Simulation summary

Crystal & Symmetry & System & Method & Remark & Formation energy [eV] \\
\hline
elpasolite-type K2LiFeF6 & Fm-3m, cubic & neutral Li(i) center, relative to the pure elements, supercell of 30 atoms & PBEsol & - & -1.28 \\
barium lanthanum titanium oxide Ba3LaTi4O12 & P4/mmm, tetragonal & neutral V(O) center (site 1 of 3), relative to the pure elements, supercell of 40 atoms & r²SCAN & doubtful: it includes the strain energy of another functional's geometry & 6.33 \\
hafnium titanium niobium nitride Hf2TiNbN4 & I-4m2, tetragonal & neutral V(N) center (next to 3 Hf, 1 Nb and 2 Ti), relative to the pure elements, supercell of 32 atoms & r²SCAN & doubtful & 2.95 \\
Ti-Ni-Zn compound TiNi9Zn2 & P4/mmm, tetragonal & neutral V(Zn) center, relative to the pure elements, supercell of 48 atoms & r2SCAN+rVV10 & doubtful: it includes the strain energy of another functional's geometry & 2.62 \\
Sr4TiCoO8 & Cmmm & neutral Sr vacancy (site 2 of 2), 28-atom cell, from the pure elements & r2SCAN+rVV10 & doubtful: it includes the strain energy of another functional's geometry & 8.86 \\
Pt3Ag5 & R-3m & neutral Pt vacancy, 32-atom cell, Pt-rich & PET-MAD-S 1.6 (machine-learned potential) & - & 1.36 \\
tetragonal germanium phosphide & - & neutral P(i) center, P-rich environment, 32 atoms per supercell & LDA & doubtful: it includes the strain energy of another functional's geometry & 1.91 \\
TaWCN & P-6m2, hexagonal & neutral V(Ta) center, relative to the pure elements, supercell of 32 atoms & PET-MAD-S 1.6 (machine-learned potential) & - & 2.92 \\